| formula | case | theory | remark | result |
|---|---|---|---|---|
| ZB GaAs | gallium-on-arsenic antisite defect complexed with nitrogen replacing arsenic, most stable configuration of each charge state | HSE | - | formation enthalpy change ΔHf of the defect (q = -1, EF = E_VBM) at -1.5% hydrostatic volumetric strain -177 meV; formation enthalpy change ΔHf of the defect (q = -1, EF = E_VBM) at +1.5% hydrostatic volumetric strain 165 meV; strain-induced change in formation energy of the defect in charge state -1 with the Fermi level at the valence band maximum, most favourable orientation, (001) biaxial strain of -2% -426 meV; strain-induced change in formation energy of the defect in charge state -1 with the Fermi level at the valence band maximum, most favourable orientation, (001) biaxial strain of +2% 18 meV; strain-induced shift in formation energy for the lowest-energy defect orientation, uniaxial stress along [110], -1% strain, q = -1, EF = E_VBM -152 meV; strain-induced shift in formation energy for the lowest-energy defect orientation, uniaxial stress along [110], +1% strain, q = -1, EF = E_VBM 2 meV |
| Fe_Ti–V_O pair at a (100)-oriented 180° domain wall of tetragonal BaTiO₃ | ab plane clamped to a SrTiO₃ substrate, net defect charge +1, positions (0.5, 0.5, 0.5) and (0.5, 0, 0.5) in the non-polar parent unit cell, 65 Å² of wall per defect pair, wall kept flat as it moves | LDA on r²SCAN+rVV10 geometries | not checked against measurements; sensitive to the k-mesh; may not be converged with the cell's length | intrinsic domain-wall motion barrier (no defect) for the same wall area 0.350 eV |
| α-cristobalite SiO₂(101) with 4.9 × 10¹⁴ NH₂ cm⁻² | etch step (*O)3Si(OH) + H2O(g) → (*O)2Si(OH)2 + *OH (H2O breaking the Si-O back bond), 1.63 nm² supercell | HSE06-D3(BJ)//r²SCAN+rVV10 | not checked against measurements; the surface is metastable, as it has a lower form | ΔE_ads prior to reaction (< 0 when bound) -0.55 eV; energy change on forming the product from the separated reactants -0.01 eV |
| (001) SnF₄ | ligand transfer F* + BCl3 → Cl* + BFCl2, which hands Cl to a top Sn atom (originally bonded to 6 F; already with 1 Cl in place of as many F), surface unit cell of 1.65 nm² | r²SCAN+rVV10 | not checked against measurements; the product has a lower form | ΔE (separated reactants → separated products) 1.07 eV; product desorption energy 0.72 eV |
| baddeleyite-type HfO₂ | fluorine replacing oxygen complexed with niobium replacing hafnium, charge +1, spin 1/2, on the O site with 3 Hf at a mean 2.08 Å, about C1 symmetry, nucleus: O with 1 Nb at 2.14 Å and 3 Hf at 2.14 to 2.26 Å, 2.14 Å from the atom with the most spin | DD-PBE0 on HSE06 geometries | - | ¹⁷O isotropic hyperfine coupling constant 0.21 MHz; ¹⁷O dipolar hyperfine coupling T (A∥ = a_iso + 2T) -4.35 MHz; nuclear quadrupole coupling constant of ¹⁷O -0.97 MHz; net unpaired spin inside the atomic Voronoi polyhedron 0.032 electrons |
| luzonite-type Ga₀.₇₅Al₀.₂₅As | potassium replacing gallium, alloy with ordered site occupancies | r²SCAN with HSE06 band edges | - | (+/0) donor level above the valence band 0.19 eV; (+/0) donor level below the conduction band 1.48 eV; (0/-) acceptor level above the valence band 0.57 eV; (0/-) acceptor level below the conduction band 1.10 eV; (-/2-) double acceptor level above the valence band 0.87 eV; (-/2-) double acceptor level below the conduction band 0.80 eV |
| polar o-Hf₀.₅Zr₀.₅O₂ co-doped on the cation sublattice with Sc (9.38%) and V (9.38%) | stress-free, Hf₁₃Zr₁₃Sc₃V₃O₆₄ SQS supercell, one configuration | r²SCAN | not checked against measurements; uncertain, as one strain is very soft | bulk modulus (Voigt–Reuss–Hill average) 170 GPa; shear modulus G (VRH) 71 GPa |
| clean copper (110) surface | ordered monolayer of the thiol C6H6S (R-SH → RS* + ½ H2, R = phenyl) | r²SCAN+rVV10 on rev-vdW-DF2 geometries | not checked against measurements; without the metal adatoms that real thiolates bind; a thicker slab binds a little more weakly; a small difference, which magnifies errors | incremental reaction energy per added molecule (3.72 → 4.46 nm⁻², negative if exothermic) -0.8 eV |